With r2SCAN meta-GGA, we obtain for a (100)-oriented In<sub>4</sub>S<sub>3</sub>Se<sub>3</sub> surface in C2 (film 14.7 angstroms in thickness) an electron affinity χ of 5.30 eV.

Calculations on a 2D form of InSb<sub>3</sub>S<sub>6</sub> in Cmc2<sub>1</sub> (1L) with TASK yield an electron affinity χ of 3.78 eV.

With HSEsol, we obtain for I-site Te (next to 2 Ca and 1 Sr) in a sheet of Sr<sub>2</sub>CaI<sub>6</sub> (1 of 18 replaced) an electron affinity χ of 4.99 eV.

With DFT-LDA, we obtain for a (100)-oriented Pb<sub>4</sub>SnSSe<sub>4</sub> surface in I4/m (film 4.8 angstroms in thickness) an electron affinity χ of 4.23 eV.

Calculations on a (001)-oriented LiUN<sub>2</sub> surface in I4<sub>1</sub>/amd (film 5.5 angstroms in thickness) with r2SCAN meta-GGA yield an electron affinity χ of 1.68 eV.

With optPBE-vdW, we obtain for a 2D form of HfSn<sub>2</sub>S<sub>3</sub>Se<sub>3</sub> in R3 (2-layer stack) (remark: doubtful) an electron affinity χ of 5.73 eV.

With HSE06 hybrid DFT, we obtain for the (100) surface of Zn4O3S in I-42m (9.6 Å film) an electron affinity χ of 3.95 eV.

Calculations on a (11-20)-oriented MgPbSSe surface in P-6m2 (film 9.9 angstroms in thickness) with DFT (PBEsol) yield an electron affinity χ of 4.11 eV.

With DFT-LDA, we obtain for a (110)-oriented CaPtAs surface in Pmc2<sub>1</sub> (film 11.7 angstroms in thickness) an electron affinity χ of 3.82 eV.

Calculations on a (110)-oriented LiHTe surface in Pmc2<sub>1</sub> (film 11.2 angstroms in thickness) with PBEsol+D3(BJ) yield an electron affinity χ of 2.75 eV.

Calculations on a (001)-oriented Pb<sub>4</sub>Se<sub>3</sub>Te surface in P2<sub>1</sub>/m (film 10.1 angstroms in thickness) with r2SCAN meta-GGA yield an electron affinity χ of 3.73 eV.

With HISS, we obtain for the (110) surface of Cs2KIrF6 in Fm-3m (9.6 Å film) an electron affinity χ of 1.52 eV.

With HSE06 hybrid DFT, we obtain for a (111)-oriented K<sub>2</sub>Pt surface in Fm-3m (film 8.6 angstroms in thickness) an electron affinity χ of 1.34 eV.

Calculations on a (110)-oriented GaAl<sub>4</sub>N<sub>5</sub> surface in I4/m (film 13.7 angstroms in thickness) with HSE06 hybrid DFT yield an electron affinity χ of 2.17 eV.

Calculations on a (001)-oriented Ca<sub>3</sub>CrN<sub>3</sub> surface in Cmcm (film 7.5 angstroms in thickness) with DFT (PBEsol) yield an electron affinity χ of 3.05 eV.

With r2SCAN meta-GGA, we obtain for the (110) surface of Sr2SbBr in I41/amd (9.2 Å film) an electron affinity χ of 2.43 eV.

Calculations on the (010) facet of calcium metatantalate (CaTa<sub>2</sub>O<sub>6</sub>) in C2/m (film 7.6 angstroms in thickness) with r2SCAN meta-GGA yield an electron affinity χ of 2.48 eV.

With HSE12, we obtain for a (100)-oriented VBiO<sub>3</sub> surface in Pnma (film 11.2 angstroms in thickness) (remark: doubtful: this k-mesh is coarse for a metal) an electron affinity χ of 2.72 eV.

With r2SCAN meta-GGA, we obtain for a (010)-oriented RbNbS<sub>3</sub> surface in Cmc2<sub>1</sub> (film 12.2 angstroms in thickness) an electron affinity χ of 4.67 eV.

Calculations on the (001) surface of NaInSi2O6 in C2/c (10.3 Å film) with r2SCAN+D3(BJ)+SOC yield an electron affinity χ of 4.10 eV.

With r2SCAN meta-GGA, we obtain for a (110)-oriented NaAlSe<sub>2</sub> surface in I-42d (film 4.7 angstroms in thickness) an electron affinity χ of 2.44 eV.

Calculations on the (010) surface of AlBN2 in Pc (16.9 Å film) with HISS yield an electron affinity χ of 1.39 eV.

With DFT (PBEsol), we obtain for a (010)-oriented FeBi<sub>2</sub>HfO<sub>6</sub> surface in P2<sub>1</sub>/c (film 6.0 angstroms in thickness) an electron affinity χ of 3.83 eV.

With DFT (PBEsol), we obtain for the (110) surface of FeBiO4 in I41md (7.3 Å film) an electron affinity χ of 5.59 eV.